DFT results

| Compound | Space group | System | Functional | Electron affinity [eV] |
|---|---|---|---|---|
| orthorhombic LaTaN₂O | No. 69 | (110) face, 5.6 Å film | WC | 1.88 |
| rhombohedral GaTe | No. 160 | 2D sheet, 2 layers | HSE06@PBE | 3.66 |